Within DFT-PBEsol, corundum O₃V₂ is found to have a magnetic moment of 0.44 μB/atom. HfN₄Si₂ [Pm] was studied in GFN1-xTB (tight binding), where its volume equals 12.9 Å³/atom. The (110) surface of TaNbRu2 [P4/mmm] (10.7 Å film) was studied in r2SCAN+rVV10 (remark: doubtful), where its density of states within about 0.2 eV of the Fermi level equals 0.901 states/eV per atom. a Ta₂VW₃(010) slab [Cmmm] (t_film = 4.5 Å) was studied in DFT-PBEsol, where its theoretical band gap equals 0.00 eV. Within rev-vdW-DF2, Al₃B₃Ga₂N₈ [Pm] is found to have a formation energy of -1.02 eV/atom. Neutral antisite tin on the germanium sublattice in ordered Sn₀.₁₂₅Ge₀.₁₂₅Si₀.₇₅ [P4̄2m] (32 atoms per supercell, pure elements as reference) was studied in DFT-PBEsol, where its formation energy equals 0.33 eV. an ordered CsCl₀.₅Br₀.₅(101̄0) slab [R3̄m] (t_film = 4.4 Å) was studied in DFT-PBEsol, where its electron affinity equals 1.75 eV. Within rev-vdW-DF2, a B2 CoHf(110) slab [Pm3̄m] (t_film = 11.0 Å) (remark: not the ground state) is found to have a work function of 4.17 eV. Within DFT-PBE, an Al₃IrPt(112̄0) slab [P3m1] (t_film = 6.3 Å) is found to have a density of states within about 0.2 eV of the Fermi level of 0.449 states/eV per atom. NNaO₃ [C2/c] was studied in HSE06@PBE, where its theoretical widest gap near the Fermi level equals 5.196 eV and its theoretical gap between filled and empty levels equals 5.196 eV. Within DFT-PBEsol, the (11-20) surface of BeZnS2 [R3m] (9.0 Å film) is found to have an electron affinity of 3.61 eV. In experiments on Al (Fm-3m), the work function is 4.2 eV (approximate). The (11-20) surface of hcp Al [P63/mmc] (21.5 Å film) was studied in DFT-PBEsol, where its work function equals 4.15 eV.